Compound; Symmetry; System; Functional; Remark; Result
Ge; Fd3̄m, No. 227; interstitial He atom at an intrinsic stacking fault (ISF) on (111), charge q = 0, vs. its ground-state bulk site; r²SCAN (VASP); not checked against measurements; "relative energy of the site adjacent to 6 germanium atoms at a distance of 1.7 Å from the middle of the fault -0.278 eV; relative energy of the site adjacent to 4 germanium atoms at a distance of 4.5 Å from the middle of the fault 0.007 eV; relative energy of the site adjacent to 4 germanium atoms at a distance of 11.1 Å from the middle of the fault 0.001 eV"
CSi; P6₃mc, No. 186; Si_C at a triple Shockley stacking fault (3SSF) of type (5,3) on (0001), 4H, Zhdanov notation read toward the Si face, charge state 0, relative to the same defect on the bulk cubic site; HSE06 on r²SCAN geometries (VASP); not checked against measurements; "E_site at d = 0.9 Å from the fault center (cation-face side, cubic layer) 0.006 eV; relative defect energy ΔE at a cubic (k) site 1.6 Å from the fault mid-plane towards the anion-polar face 0.030 eV"